compound; symmetry; case; functional; remark; result
beta-gallium oxide; #12; Ga-site vacancy, on Ga bonded to 4 O at 1.84 Å on average, magnetization 2 μB per cell at charge -1 and 1 μB per cell at charge -2, not the lowest-energy form at charge -2; HSE06; one charge is never the lowest (negative U); "(−/2−) CTL above the VBM 2.20 eV; (−/2−) CTL below the CBM 2.00 eV"
layer of C adatoms on the (10-15) surface of Ru; -; A = 1.35 nm²; rev-vdW-DF2; "the surface itself rearranges; may be far too high, as forms that rebuild the surface were set aside"; average formation energy per adsorbed species at 14.0 per square nanometre, relative to CH4 and H2 in the gas phase 1.98 eV
the reaction Ti(N(CH3)2)Cp(NH)* → Ti(HN(CH3)2)CpN* on N/Ti-terminated TiN(100); -; -; harmonic transition-state theory on rev-vdW-DF2; "this method missed its lab check on barriers; further bonds break past the saddle"; "base-10 logarithm of the forward reaction rate constant in s⁻¹ at 200 °C -10.9; base-10 logarithm of the forward reaction rate constant in s⁻¹ at 300 °C -6.6; base-10 logarithm of the forward reaction rate constant in s⁻¹ at 400 °C -3.7; log10 of the reverse rate constant in s⁻¹ at 300 °C 7.1"
CH3CCH adsorbed on Mo/Si-terminated tetragonal MoSi2(110); -; -; detailed balance with unit sticking on optB88-vdW//rev-vdW-DF2; the same calculation in rev-vdW-DF2 missed its lab check on binding energies; "log10 of the desorption rate constant in s⁻¹ at 200 °C -12.0; log10 of the desorption rate constant in s⁻¹ at 300 °C -6.8; log10 of the desorption rate constant in s⁻¹ at 400 °C -3.2"
NH2⁺ + Y(NH2) + 2e⁻ fragmentation channel of gas-phase Y(NH2)2 under electron impact; -; -; PBE0-D3(BJ)//ωB97X-D3(BJ); not checked against measurements; 0 K thermochemical threshold energy 14.86 eV
α-cristobalite SiO2(101) with 4.9 single silanols per nm²; -; "B atom (in B2H5; bonded to 4 H and B) of the adsorbed product of the step O-H* + B2H6 → O-B2H5* + H2, coverage 0.61 per nm²"; HSE06 ΔSCF on r2SCAN+rVV10 geometries; "its lab check passed, but had no case like this; the product may have lower forms"; B 1s BE (vs. E_vac of the adsorbate-free surface, one-point calibration to experiment) 195.44 eV
reaction Si(CH3)(N(C(CH3)(NCH3))(CH3))* → SiN(C(CH3)(NCH3))(CH3)* + CH3* on Ir(111); -; -; harmonic transition-state theory on r2SCAN+rVV10//rev-vdW-DF2; the same calculation in rev-vdW-DF2 missed its lab check on barriers; "base-10 logarithm of the forward reaction rate constant in s⁻¹ at 200 °C -3.8; base-10 logarithm of the forward reaction rate constant in s⁻¹ at 300 °C -0.8; base-10 logarithm of the forward reaction rate constant in s⁻¹ at 400 °C 1.3; log10 of the reverse rate constant in s⁻¹ at 300 °C, per site at unit coverages 4.3"
N in place of one Ru atom 1.3 Å below the Al-terminated RuAl(100) surface; -; N relaxes off the site; RPBE on rescaled rev-vdW-DF2 geometries; the same calculation in rev-vdW-DF2 missed its lab check on pure metals; "N-on-Ru defect formation energy E_f (chemical potentials: gas-phase NH3 − 3/2 H2 for N, elemental solid for Ru) 1.47 eV; solute segregation energy (zero at the corresponding site 4.3 Å deep, negative where this site is more stable) -1.83 eV"
reaction 3 Al(CH3CH(CH2)CH3)3(g) + Ir(CH2CHCH2)(CO)3(g) → IrAl3(s) + 9 CH3C(CH2)CH3(g) + 3/2 C2H2(g) + 3 CO(g) + 11/2 H2(g); -; -; optB88-vdW//rev-vdW-DF2; this method missed its lab check, putting depositions too far uphill; "E_elec(products) − E_elec(reactants) 9.10 eV; reaction Gibbs energy at 200 °C with all gaseous species at partial pressures of 1 bar -2.99 eV; reaction Gibbs energy at 300 °C with all gaseous species at partial pressures of 1 bar -5.14 eV; reaction Gibbs energy at 400 °C with all gaseous species at partial pressures of 1 bar -7.29 eV"
SrCu2Ga; #166; grain-boundary-free, perfectly rough surfaces (p = 0), orientationally averaged; PBEsol + a Boltzmann size-effect model; "not checked against measurements; its bulk resistivity comes from a calculation that missed its lab check"; "electrical resistivity as a 5 nm thin film at 295 K 44.7 uOhm cm; electrical resistivity as a 10 nm thin film at 295 K 34.8 uOhm cm; electrical resistivity as a 20 nm thin film at 295 K 29.6 uOhm cm; electrical resistivity as a 50 nm thin film at 295 K 26.5 uOhm cm"
amorphous gallium zinc oxide with an atomic Ga:Zn ratio of 1:5; -; "O atom (bonded to 4 Zn; 3.38 Å from the defect) at interstitial H (charge -1; as a hydroxyl; nearest metals Zn at 2.4 Å, Zn at 2.4 Å, Zn at 2.6 Å, Zn at 2.6 Å and Zn at 2.7 Å)"; HSE06 on r2SCAN geometries; "such values missed their lab check; a learned potential made the glass; metals trap two of the electrons, and in HSE06 such forms are almost never as stable as charge +1; includes a lasting rearrangement of the glass"; ¹⁷O C_Q -0.89 MHz
gallium phosphide; #216; tensile loading in the [100] direction, uniaxial stress state; r²SCAN; -; "transverse strain ε_[010] under an applied tensile strain of 15% -3.2 %; transverse strain ε_[010] under an applied tensile strain of 17.5% -3.5 %; transverse strain ε_[010] under an applied tensile strain of 20% -3.7 %; transverse strain ε_[010] under an applied tensile strain of 22.5% -3.9 %; transverse strain ε_[010] under an applied tensile strain of 25% -4.0 %; transverse strain ε_[010] under an applied tensile strain of 27.5% -4.2 %"